Computed values

compound & case & theory & remark & specific resistance added to the clean boundary's [fΩ m²] & specific resistance [fΩ m²] & mean electron reflection probability [%] & Landauer conductance per area [×10¹⁵ S/m²] \\
\hline
Al at the Σ9 (221)[1-10] symmetric tilt boundary in body-centred cubic Mo & substitutional solute on the Mo site, 1.12 atoms nm⁻² & r²SCAN + Landauer transport & this method missed its lab check on pure metals' clean boundaries; may not be converged & -0.030 & 0.863 & 50.8 & 0.5886 \\
F guest atoms at the symmetric (11-21)[1-100] tilt boundary of hcp Ru & substitutional solute on the Ru site, 4.77 atoms nm⁻² & PBEsol + Landauer transport & the same calculation in r2SCAN missed its lab check on pure metals' clean boundaries; the solute changed the boundary's structure & 0.367 & 0.765 & 54.5 & 0.7123 \\
Co at the Σ3 (111)[1-10] symmetric tilt grain boundary (coherent twin) in fcc Cu & substituting for Cu, 6.02 solute atoms per nm² & LDA + Landauer transport & the same calculation in r2SCAN missed its lab check on pure metals' clean boundaries; the solute hardly binds there; the solute's site lies off the boundary plane; the functionals differ widely on the added resistance; what a magnetic solute adds depends strongly on the functional; may not be converged & 0.332 & 0.357 & 28.5 & 0.7980 \\